| compound | space group | system | method | remark | result |
|---|---|---|---|---|---|
| tetragonal Sc₂Zr₂FeRuCo₂ | I4mm | (001) biaxial strain, ε∥ = +2.4%, ε⊥ = 0 | PBEsol | - | min. optical phonon freq. at Γ (imag. as negative) 104.0 cm-1 |
| monoclinic Pb₃SnSeS₃ | Cm | - | r²SCAN | - | E_f -0.61 eV/atom |
| monoclinic CaNi₃ZnAl | P2/m | - | PBEsol | - | calculated band gap 0.00 eV |
| trigonal HfV₂SiC₄ | P3m1 | constrained to the HfCr₂SiC₄ lattice | PBEsol | without LO-TO splitting | highest-frequency Γ mode without LO–TO splitting 752 cm-1 |
| tetragonal SrNiSnGe₂ | I4mm | - | HSE06 | - | E_f -0.41 eV/atom |
| tetragonal Sc₃InN₄ | I4/mmm | - | AK13 | - | calculated band gap 1.25 eV |
| triclinic Hf₂TiSe₃S₃ | P1 | - | r2SCAN+D3(BJ) | - | average volume per atom 22.8 Å³/atom |
| CaPbTi2O6 | Pmm2 | - | PBEsol | - | bulk modulus B 71 GPa |